the reaction Al(EtCp)Cl2* → AlCl2* + (EtCp)* on Al/Ru-terminated RuAl(110) / rev-vdW-DF2 (remark: this method missed its lab check; an adsorbate's ring lies on the surface, and has nearly left its metal) / E_a from the adsorbed reactant 0.38 eV
*CH₂C(O)CHC(CH₂)O → *CH₂C(O)CHC(CH)O + *H over Rh(100) / optB88-vdW//rev-vdW-DF2 (remark: the same calculation in rev-vdW-DF2 missed its lab check) / E_a from the adsorbed reactant 0.86 eV
surface reaction COH_ads → OH_ads + C_ads at the Hf/N-terminated (100) surface of HfN / optB88-vdW//rev-vdW-DF2 (remark: the same calculation in rev-vdW-DF2 missed its lab check) / E_a from the adsorbed reactant 0.04 eV
elementary step HCOOH* → HCOO* + H* on O-covered Ru(0001) with 9.8 preadsorbed O atoms per nm², A = 1.02 nm² / rev-vdW-DF2 (remark: this method missed its lab check on clean surfaces' barriers) / E_a from the adsorbed reactant 0.71 eV / E_a of the reverse step, with the products adsorbed apart as the reference 1.06 eV / transition-state destabilization relative to the clean surface, both energies referenced to the gas (positive = less stable) 0.32 eV
Al(CH₃)₂Cl* → Al(CH₃)₂* + Cl* on I-precovered, Al-terminated Al₃Ti(110) (6.4 I/nm²), A = 1.4 nm² / r2SCAN+rVV10//rev-vdW-DF2 (remark: the same calculation in rev-vdW-DF2 missed its lab check on clean surfaces' barriers; the surface itself rearranges; the layer rearranges into a lower form than its reference; an adsorbed state may be short-lived; the layer has a lower arrangement that the search missed; the saddle has no imaginary mode on a rigid slab; counts from the reactant's rearranged layer; the top may be too high, as its layer is in a higher form than the reactant's) / E_a from the adsorbed reactant 0.77 eV
Mo(N(CH₃)₂)4* → Mo(N(CH₃)₂)3* + N(CH₃)₂* on Zn-precovered Mo(110) (14.3 Zn nm⁻²), A = 1.75 nm² / r2SCAN+rVV10//rev-vdW-DF2 (remark: the same calculation in rev-vdW-DF2 missed its lab check on clean surfaces' barriers; DFT didn't follow the whole path) / E_a from the adsorbed reactant 0.32 eV / transition-state energy referenced to the vapour-phase reactant -0.79 eV
reaction SiH3CH3* → CH3* + SiH3* on Ni/Si-terminated NiSi(111) precovered with 1.9 dmap per nm², 1.54 nm² cell, dmap: 1-dimethylamino-2-propoxide / optB88-vdW//rev-vdW-DF2 (remark: the same calculation in rev-vdW-DF2 missed its lab check on clean surfaces' barriers; an adsorbed state may be short-lived; the layer has a lower arrangement that the search missed; a lower path, on which other bonds change too, may exist) / E_a from the adsorbed reactant 1.93 eV
the reaction O2* → 2 O* on Ir(111) precovered with 1.2 (Cp) per nm², 1.61 nm² cell / RPBE//rev-vdW-DF2 / E_a from the adsorbed reactant 0.01 eV / E_a of the reverse step, with the products adsorbed apart as the reference 2.18 eV
the reaction Mo(HI)(NH)I* → Mo(NH)I* + HI* on Mo/N-terminated β-Mo2N(001) / RPBE//rev-vdW-DF2 (remark: the program warned about an electronic state) / E_a from the adsorbed reactant 0.06 eV
cyclo[C(CCH₂)CHCHCHCH]* → cyclo[C(CCH₂)CCHCHCH]* + H* on Co/Si-terminated CoSi₂(110) / RPBE//rev-vdW-DF2 / E_a from the adsorbed reactant 0.48 eV / transition-state energy referenced to the vapour-phase reactant -0.75 eV
hydrogen loss from adsorbed CH₃ (CH₃* → CH₂* + H*) on the Mo/Si-terminated (110) slab of tetragonal MoSi₂ / optB88-vdW//rev-vdW-DF2 (remark: the same calculation in rev-vdW-DF2 missed its lab check) / E_a from the adsorbed reactant 0.51 eV
the reaction AlCpI* → AlI* + (Cp)* on Al/Cu-terminated θ-CuAl2(101) / optB88-vdW//rev-vdW-DF2 (remark: the same calculation in rev-vdW-DF2 missed its lab check) / E_a from the adsorbed reactant 0.29 eV
the reaction Si3H8* → SiH3SiHSiH3* + H* on Co/Si-terminated CoSi(100) precovered with 1.3 iPr-amd per nm², 1.56 nm² cell, iPr-amd: N,N'-diisopropylacetamidinate / rev-vdW-DF2 (remark: this method missed its lab check on clean surfaces' barriers; an adsorbate has partly split; an adsorbed state may be short-lived; it may split as it lands) / E_a from the adsorbed reactant 0.24 eV
reaction Al(acac)I* → Al(acac)* + I* on Al-terminated Ni2Al3(10-11), acac: acetylacetonate / RPBE//rev-vdW-DF2 (remark: the saddle is mainly another motion than the bond's breaking) / E_a from the adsorbed reactant 0.37 eV
the reaction SiH3CH3* → CH3* + SiH3* on Si-terminated Mo3Si(110) precovered with 3.7 PF3 per nm², 1.35 nm² cell / optB88-vdW//rev-vdW-DF2 (remark: the same calculation in rev-vdW-DF2 missed its lab check on clean surfaces' barriers; the layer rearranges into a higher form than its reference, and a lower one may exist) / E_a from the adsorbed reactant 1.22 eV / E_a of the reverse step, with the products adsorbed apart as the reference 0.82 eV / transition-state energy referenced to the vapour-phase reactant 0.34 eV / transition-state destabilization relative to the clean surface, both energies referenced to the gas (positive = less stable) 0.67 eV
dissociation of adsorbed MoI₂ into MoI* and I* on Si-terminated Mo₅Si₃(110) / optB88-vdW//rev-vdW-DF2 (remark: the same calculation in rev-vdW-DF2 missed its lab check; the barrier may be too low, as DFT didn't follow the whole path) / E_a from the adsorbed reactant 1.46 eV
AlBr₂–I bond-breaking step AlBr₂I* → AlBr₂* + I* on Al-terminated D023-ZrAl₃(110) / optB88-vdW//rev-vdW-DF2 (remark: the same calculation in rev-vdW-DF2 missed its lab check; the saddle is mainly another motion than the bond's breaking) / E_a from the adsorbed reactant 0.04 eV / transition-state energy referenced to the vapour-phase reactant -2.39 eV
AlCl₃* dissociation to AlCl₂* + Cl* on the Al/Ni termination of NiAl(110), EtCp-precovered at 3.0 nm⁻², A = 1.64 nm² / optB88-vdW//rev-vdW-DF2 (remark: the same calculation in rev-vdW-DF2 missed its lab check on clean surfaces' barriers) / E_a from the adsorbed reactant 0.52 eV
the reaction CHCCHCHC* → CCHCHC* + CH* on Pt(111) / rev-vdW-DF2 (remark: this method missed its lab check; the saddle has no imaginary mode on a rigid slab) / E_a from the adsorbed reactant 1.32 eV